Calculated properties

compound	space group	system	functional	remark	result
tetragonal BaGd2PdO5	P4/mbm	-	PBEsol+SOC	doubtful	maximum site-projected spin moment 6.726 μ_B; maximum absolute site-resolved orbital moment m_orb 0.018 μ_B
orthorhombic TiBr2I	Cmcm	Sn on the Ti site (SnTi), 1/8 substitution	rVV10	-	a 11.41 Å; b 6.962 Å; lattice parameter c 6.481 Å; avg. dopant–NN distance (8 neighbors) 3.132 Å; volume change per atom 4.861 %